- Cd1 Mg3 P3 Rb1 (Pmm2): r2SCAN theoretical energy band gap 1.58 eV
- Al2 Co2 Cu1 Hf1 Ir2 (P-4m2), biaxially strained by +3% in the (001) plane, cell otherwise fixed: r2SCAN DOS near E_F (about ±0.2 eV) 0.353 states/eV per atom, average of the two in-plane principal stresses (tension taken as positive) 12.30 GPa